SiMe3(NEt2) adsorbed on β-Si3N4(0001) with 6.0 F and 6.0 NH per nm², coverage 0.67 per nm², intact | rev-vdW-DF2//r²SCAN+rVV10 (remark: not checked against measurements) | energy of adsorption, negative when adsorption is favorable: -0.47 eV
CH2CO* on Zn-precovered Ir(111), 15.5 Zn nm⁻², slab cell with a surface area of 1.03 nm² | RPBE//rev-vdW-DF2 (remark: the same calculation in rev-vdW-DF2 missed its lab check on clean surfaces) | E_ad (negative = bound): 0.56 eV | ΔΔE_ads vs. clean surface (positive = weaker binding): 1.43 eV